Simulation summary

DFT (r2SCAN) gives Zr2TiPd3 (space group Imma) an electric field gradient (EFG) Vzz at titanium nuclei of -1.62 ×10²¹ V/m², a Ti-site field-gradient asymmetry parameter of 0.26, an absolute value of the nuclear quadrupole coupling constant of titanium of 9.70 MHz and a highest Ti NQR frequency of 2.06 MHz.
DFT (r2SCAN) gives CoCr3P4 (space group Pm, no. 6) an electric field gradient (EFG) Vzz at cobalt nuclei of 1.71 ×10²¹ V/m², a Co-site field-gradient asymmetry parameter of 0.75, an absolute value of the nuclear quadrupole coupling constant of cobalt of 17.4 MHz and a highest Co NQR frequency of 3.49 MHz.
r2SCAN+rVV10 gives ordered Ge0.75Si0.25Te (space group Pmn21, no. 31) an electric field gradient (EFG) Vzz at silicon nuclei of -1.42 ×10²¹ V/m² and a Si-site field-gradient asymmetry parameter of 0.56.
r2SCAN+U gives CoIMnO6 (space group P-31c, no. 163) an electric field gradient (EFG) Vzz at cobalt nuclei of -0.69 ×10²¹ V/m², a Co-site field-gradient asymmetry parameter of 0.00, an absolute value of the nuclear quadrupole coupling constant of cobalt of 7.01 MHz, a highest Co NQR frequency of 1.50 MHz, an electric field gradient (EFG) Vzz at manganese nuclei of -1.53 ×10²¹ V/m² and a Mn-site field-gradient asymmetry parameter of 0.00.
DFT (r2SCAN) gives Dy5Ge3C (space group P63/mcm) an electric field gradient (EFG) Vzz at germanium nuclei of 9.90 ×10²¹ V/m², a Ge-site field-gradient asymmetry parameter of 0.20, an absolute value of the nuclear quadrupole coupling constant of germanium of 46.9 MHz, a highest Ge NQR frequency of 7.80 MHz, an electric field gradient (EFG) Vzz at carbon nuclei of -1.19 ×10²¹ V/m² and a C-site field-gradient asymmetry parameter of 0.00.
r2SCAN+rVV10 predicts that BCoLa (space group P4/nmm, no. 129) has an electric field gradient (EFG) Vzz at lanthanum nuclei of -14.8 ×10²¹ V/m², a La-site field-gradient asymmetry parameter of 0.00, an absolute value of the nuclear quadrupole coupling constant of lanthanum of 73.5 MHz, a highest La NQR frequency of 15.7 MHz, an electric field gradient (EFG) Vzz at cobalt nuclei of 1.27 ×10²¹ V/m² and a Co-site field-gradient asymmetry parameter of 0.00.
DFT (r2SCAN) predicts that Ac5Bi2ClO10 (space group C2/m, no. 12) has an electric field gradient (EFG) Vzz at bismuth nuclei of -42.9 ×10²¹ V/m², a Bi-site field-gradient asymmetry parameter of 0.29, an absolute value of the nuclear quadrupole coupling constant of bismuth of 437 MHz, a highest Bi NQR frequency of 72.4 MHz, an electric field gradient (EFG) Vzz at chlorine nuclei of 2.42 ×10²¹ V/m² and a Cl-site field-gradient asymmetry parameter of 0.05.
r2SCAN+rVV10 predicts that C12H20N6O8S2Zn (space group C2/m, no. 12) has an electric field gradient (EFG) Vzz at zinc nuclei of -2.75 ×10²¹ V/m², a Zn-site field-gradient asymmetry parameter of 0.23, an absolute value of the nuclear quadrupole coupling constant of zinc of 8.11 MHz, a highest Zn NQR frequency of 2.41 MHz, an electric field gradient (EFG) Vzz at sulfur nuclei of 21.2 ×10²¹ V/m² and a S-site field-gradient asymmetry parameter of 0.09.